Calculated properties

[r²SCAN] Nb2Ga3Al3 (space group P-4m2, tetragonal): bare intraband plasma frequency ħω_p = 1.63 eV, minimum unscreened plasma energy over polarizations = 1.14 eV, lowest-energy plasmon = 17.09 eV, solar energy absorption of an opaque layer = 49 %, T_lum (film thickness 10 nm) = 19 %, width of the hyperbolic frequency range = 0.00 eV
[r²SCAN] HfTiNi4Al2 (space group P-6m2): bare intraband plasma frequency ħω_p = 4.15 eV, minimum unscreened plasma energy over polarizations = 3.46 eV, lowest-energy plasmon = 15.39 eV, solar energy absorption of an opaque layer = 47 %, T_lum (film thickness 10 nm) = 20 %, width of the hyperbolic frequency range = 0.00 eV
[r²SCAN] fcc cerium metal: bare intraband plasma frequency ħω_p = 4.78 eV, lowest-energy plasmon = 10.83 eV, Q_LSP (−ε′/ε″) at 633 nm = 0.33, solar energy absorption of an opaque layer = 26 %, T_lum (film thickness 10 nm) = 8 %, average interband dielectric loss factor ε″ over the 800–2500 nm band = 95
[r²SCAN] NbIrGa (space group P-62m, hexagonal): bare intraband plasma frequency ħω_p = 3.45 eV, minimum unscreened plasma energy over polarizations = 2.62 eV, lowest-energy plasmon = 14.09 eV, solar energy absorption of an opaque layer = 46 %, T_lum (film thickness 10 nm) = 13 %, width of the hyperbolic frequency range = 0.00 eV
[r²SCAN] HfZrCu6 (space group Pmm2, orthorhombic): bare intraband plasma frequency ħω_p = 4.25 eV, minimum unscreened plasma energy over polarizations = 3.61 eV, lowest-energy plasmon = 14.30 eV, solar energy absorption of an opaque layer = 43 %, T_lum (film thickness 10 nm) = 27 %, width of the hyperbolic frequency range = 0.00 eV
[r2SCAN+rVV10] InSn2Se4 (space group I-42d, tetragonal): bare intraband plasma frequency ħω_p = 2.71 eV, minimum unscreened plasma energy over polarizations = 2.24 eV, lowest-energy plasmon = 0.83 eV, spectral width of the transmission window above the plasmon = 0.00 eV, solar energy absorption of an opaque layer = 64 %, T_lum (film thickness 10 nm) = 37 %
[r²SCAN] Ti4GaSnC2 (space group P-6m2, hexagonal): bare intraband plasma frequency ħω_p = 3.73 eV, minimum unscreened plasma energy over polarizations = 2.75 eV, lowest-energy plasmon = 16.11 eV, solar energy absorption of an opaque layer = 47 %, T_lum (film thickness 10 nm) = 25 %, width of the hyperbolic frequency range = 0.00 eV
[r²SCAN] CaCuSi2 (space group Cmcm): bare intraband plasma frequency ħω_p = 4.96 eV, minimum unscreened plasma energy over polarizations = 1.88 eV, lowest-energy plasmon = 15.56 eV, solar energy absorption of an opaque layer = 47 %, T_lum (film thickness 10 nm) = 31 %, width of the hyperbolic frequency range = 0.27 eV